Calculated properties

HISS run on Sc₂InC (R3̄m, no. 166) finished: volume = 18.5 Å³/atom